DFT results

At the r²SCAN level, C2 Mg1 (space group P4<sub>2</sub>/mnm, No. 136) (biaxial ε<sub>∥</sub> = +1%, (001) plane) (remark: without LO-TO splitting) shows a maximum zone-center phonon frequency (no LO-TO splitting) of 1962 1/cm.

According to GGA-PBEsol, Bi1 O6 Pb1 Pt1 (space group P312, No. 149) (biaxial ε<sub>∥</sub> = -1.2%, (0001) plane) (remark: without LO-TO splitting) has a maximum zone-center phonon frequency (no LO-TO splitting) of 557 1/cm.

At the r2SCAN+D3(BJ) level, TiSSe (space group Pmn21) (on the lattice of SnSSe) shows a lowest zone-center optical phonon frequency (negative if imaginary) of -65.92 1/cm.

At the DFT-LDA level, VNi2Si3 (space group P-4m2) shows a computed band gap of 0.00 eV.

At the PET-OMAD-S (machine-learned potential) level, Cu1 Mg1 Pt1 Sn1 (space group F-43m, No. 216) shows a bulk elastic modulus of 117 GPa.

According to OFR2, InSnSb (space group F-43m) has a N(E) within ~0.2 eV of E<sub>F</sub> of 0.667 states/eV per atom and a Fermi-surface average of v<sub>F</sub> of 9.299 10⁵ m/s.

At the PBEsol+U+D3(BJ) level, Bi1 Cd2 O6 Sb1 (space group R-3, No. 148) shows a static ε<sub>r</sub> of 28.9.

According to PET-MAD-S 1.6 (machine-learned potential), Br6 Ca1 Cd1 Cs2 (space group Fm-3m, No. 225) has a lowest zone-center optical phonon frequency (negative if imaginary) of -49.25 1/cm.

According to TPSS, Ir5 P1 Ti1 (space group P4/mmm, No. 123) (same cell size and shape as TiPt<sub>5</sub>P) has a N(E) within ~0.2 eV of E<sub>F</sub> of 0.564 states/eV per atom.

At the r2SCAN+rVV10 level, Ge2 S1 Se1 Te2 (space group Pm, No. 6) shows a formation energy per atom of -0.08 eV atom⁻¹.

According to r²SCAN, Al1 Ga4 In1 P2 Sb4 (space group Cm, No. 8) has a mean bond length at the In site for 4-fold coordination of 2.746 angstrom and a mean bond length at the Al site for 4-fold coordination of 2.628 angstrom.

According to HSE, L12 NbIr<sub>3</sub> (under uniaxial strain of +3% in the [110] direction) has a computed band gap of 0.00 eV.

At the GGA-PBEsol level, Au1 Cu2 Zn3 (space group P4/mmm, No. 123) (remark: without LO-TO splitting) shows a maximum zone-center phonon frequency (no LO-TO splitting) of 202 1/cm.

According to GGA-PBEsol, Mg2CdZnS4 (space group P-4m2) has a computed direct band gap of 2.233 eV.

At the r²SCAN level, Au1 Ge1 Li1 S2 Se2 Sr1 (space group P1, No. 1) shows an isotropic aggregate V<sub>S</sub> of 1.721 km/s and a Θ<sub>D</sub> (elastic) of 198.7 K.

According to r2SCAN-L, Ca2 Ni1 Pd1 Zn1 (space group Imm2, No. 44) has a computed band gap of 0.00 eV.

At the WC level, Ba2 Ca1 Pb1 Te4 (space group P2/m, No. 10) shows a computed direct band gap of 1.765 eV.

At the r²SCAN level, Cu2 S3 Si1 (space group Cmc2<sub>1</sub>, No. 36) (biaxial ε<sub>∥</sub> = -3%, (001) plane) shows a mean atomic volume of 16.7 Å³ per atom.

According to rigid-ion Morse (force field), Ca1 O3 Sn1 (space group R-3, No. 148) (under uniaxial strain of -3% in the [11-20] direction) has an E(ε) − E(0) of 6.592 meV atom⁻¹ and a σ (uniaxial, tension positive) of -5.115 GPa.

According to HISS, CdZn6S7 (space group R3m) has a computed direct band gap of 3.315 eV.

At the optB88-vdW level, Pb2Fe2OS2F2 (space group I4/mmm) (on the lattice of Ba2Fe2OS2F2) shows a magnetization M of 0.88 Bohr magnetons per atom.

At the PET-MAD-S 1.6 (machine-learned potential) level, Mo1 Sn1 Ti6 (space group Pm-3, No. 200) shows a formation energy per atom of -0.15 eV atom⁻¹.

At the HISS level, Bi1 Ga2 In1 P2 (space group Cm, No. 8) shows a computed band gap of 0.60 eV.

According to PET-OMat-S (machine-learned potential), Br1 K2 N3 (space group P4/mbm, No. 127) has a lowest zone-center optical phonon frequency (negative if imaginary) of 31.31 1/cm.

According to PET-OMAD-S (machine-learned potential), As1 Ga5 P1 Sb3 (space group R3m, No. 160) (biaxial ε<sub>∥</sub> = -1.6%, (10-10) plane) (remark: without LO-TO splitting) has a maximum zone-center phonon frequency (no LO-TO splitting) of 350 1/cm.

At the HSE level, C1 Ti2 Zr1 (space group P6<sub>3</sub>/mmc, No. 194) shows a computed band gap of 0.00 eV.

At the PET-OMat-S (machine-learned potential) level, WCrMo (space group Fmm2) shows a mean atomic volume of 14.6 Å³ per atom.

According to DSH, Al2 As4 Ca3 (space group C2/c, No. 15) (biaxial ε<sub>∥</sub> = +1.2%, (010) plane) has a computed band gap of 1.93 eV.

According to GGA-PBEsol, B1 Mg1 Ni3 (space group Pm-3m, No. 221) has a formation energy per atom of -0.27 eV atom⁻¹.

At the GGA-PBEsol level, O1 Sc2 Ti1 (space group Cmmm, No. 65) (same cell size and shape as Sc<sub>2</sub>ZrO) shows a computed band gap of 0.00 eV.

At the DFT-LDA level, S4 Se2 V3 (space group P3m1, No. 156) (same cell size and shape as Sn<sub>3</sub>S<sub>4</sub>Se<sub>2</sub>) shows a magnetization M of 0.37 Bohr magnetons per atom.

According to r2SCAN+D3(BJ), As1 Se2 (space group C2/m, No. 12) (remark: without LO-TO splitting) has a maximum zone-center phonon frequency (no LO-TO splitting) of 283 1/cm.